compound	case	method	remark	result
fluorinated monoclinic HfO2(-111) surface with 18.3 F atoms per nm²	one impact of a neutral 50 eV Ne atom, normal incidence, aim point 0.1 Å from the highest-lying Hf, line–atom distances 0.54 Å (F, 1.8 Å above top) and 0.10 Å (Hf, at top), 0 K slab, depth = distance below the highest host atom, negative when above	r2SCAN molecular dynamics	one trajectory, not a mean	E_kin of the projectile at 0.6 fs 49.99 eV; E_kin of the projectile at 3.6 fs 49.77 eV; E_kin of the projectile at 6.6 fs 46.08 eV; E_kin of the projectile at 10 fs 22.93 eV; E_kin of the projectile at 15.1 fs 16.03 eV; E_kin of the projectile at 20.7 fs 15.34 eV
pristine TiN(100)	one impact of a neutral 5 eV H atom, perpendicular impact, aimed 1.08 Å laterally from a surface N at the very top and 1.12 Å from a Ti atom 0.2 Å beneath the top, 0 K slab, at the instant of greatest force on the projectile	r2SCAN molecular dynamics	the total energy wasn't well conserved; one trajectory, not a mean; leaves out the loss to the electrons, which may be larger	projectile kinetic energy 0.45 eV